r2SCAN+D4 gives NbO2Cl in Pnma (remark: without LO-TO splitting) a top zone-centre optical mode of 737 cm^-1.
r2SCAN gives Li4IrH3 in P-6m2 a volume per atom of 9.0 Å^3/atom.